crystal  symmetry  system  theory  remark  result
monoclinic gallium oxide  -  Vac_Ga-mediated Sn_Ga diffusion, path: the lowest for long-range travel along one line, charge -2  HSE06 hybrid DFT  depends on the cell's size; not checked against measurements  migration barrier 2.91 eV; migration volume (positive if pressure raises the barrier) 3.6 Å³; slope of the migration barrier with tensile biaxial strain in the (001) plane 44 meV/%; slope of the migration barrier with tensile strain under uniaxial stress along [100] 83 meV/%
zirconium diboride  P6/mmm, no. 191  W hopping between interstitial positions  r2SCAN meta-GGA  not checked against measurements; a lower path may be missing  migration barrier (within the (001) plane) 2.31 eV; upper bound on the migration barrier (in all three dimensions) 2.51 eV; migration barrier as a true interstitial, never resting on a host atom's site 2.09 eV
m-zirconia  -  Ga hopping between interstitial positions, path: the lowest for long-range travel within one plane, charge +3  r2SCAN meta-GGA  not checked against measurements  migration barrier 2.29 eV
hafnium disilicide  Cmcm, no. 63  Hf self-interstitial  DFT (PBEsol)  the same calculation in r2SCAN missed its lab check on diffusion in compounds; its lowest form is Hf on Si's site plus Si interstitial; a lower path may exist  migration barrier (along a) 1.12 eV; activation energy of diffusion, formation plus migration (along a, stoichiometric crystal at 300 °C) 7.32 eV; migration barrier counted from the lowest metastable state on its path (along a) 0.59 eV; saddle-point energy relative to the unreconstructed defect (along a) 1.08 eV; migration barrier (along b) 4.17 eV; activation energy of diffusion, formation plus migration (along b, stoichiometric crystal at 300 °C) 10.37 eV
bixbyite In2O3  Ia-3  Fe migration by the interstitial mechanism, path: the lowest for long-range travel, charge +3  DFT (PBEsol)  not checked against measurements  migration barrier 0.79 eV; migration volume (positive if pressure raises the barrier) 5.9 Å³
ruthenium  -  O hopping between interstitial positions, path: the lowest for long-range travel along one line  RPBE  -  migration barrier 0.99 eV
zinc-blende InP  F-43m  Sn migration by the vacancy mechanism, path: the lowest for long-range travel, on In's site, paired with a vacancy of In, charge -2  r2SCAN meta-GGA  -  migration barrier 1.95 eV
diffusion of the interstitial H along the Σ5 (210)[001] symmetric tilt grain boundary in diamond-cubic Si  -  charge +1  r2SCAN meta-GGA  not checked against measurements; no finite-size charge correction  migration barrier (along [001]) 0.66 eV; migration barrier (along [1-20]) 0.76 eV; migration barrier in the easiest direction minus the bulk's 0.18 eV